compound; space group; system; functional; remark; surface energy per unit area [J m⁻²]
Fe3Pt; P63/mmc; (0001) surface, 19.2 Å film; SevenNet-0 (machine-learned potential); -; 1.4
tetragonal LaTi₂Ga₄ intermetallic; I4/mmm; (100) facet, film thickness 3.4 Å; PET-MAD-S 1.6 (machine-learned potential); -; 1.6
tetragonal Ni₇GaAs₂ (nickel gallium arsenide); I4/mmm; (100) facet, film thickness 5.4 Å; PET-OMat-S (machine-learned potential); doubtful: the cells may differ in a second way, such as a distortion that only some of them made, so their differences needn't come from the stated change; 1.5
hexagonal PbTe (lead telluride); P6₃/mmc; (112̄0) facet, film thickness 6.7 Å; LDA; doubtful: it includes the strain energy of another functional's geometry; 0.6
Au3Ag7; C2/m; (001) surface, 14.3 Å film; PBEsol; -; 1.3
orthorhombic NaLiTe (sodium lithium telluride); Pnma; (100) facet, film thickness 11.4 Å; HSE06; -; 0.6
Al2SiS; I-42d; (110) surface, 3.9 Å film; SCAN+rVV10; doubtful: it includes the strain energy of another functional's geometry; 0.7
monoclinic FeTeO₃F (001); P2₁/c; film thickness 18.5 Å; HSE06; not the ground state; 1.3
cubic CaTiF₆ (calcium titanium fluoride); Fm3̄m; (001) facet, film thickness 4.1 Å; PBEsol; -; 0.3
hexagonal Ca₆AuSb₂ (calcium gold antimonide); P6̄2m; (101̄0) facet, film thickness 14.2 Å; PET-OMat-S (machine-learned potential); -; 0.4
tetragonal Ru₃ZnSi₂ (ruthenium zinc silicide); P4/mmm; (101) facet, film thickness 11.1 Å; HSE06; doubtful: it includes the strain energy of another functional's geometry; 2.5
tetragonal Fe₃Co₄ intermetallic; I4/mmm; (001) facet, film thickness 9.8 Å; EAM (force field); -; 2.2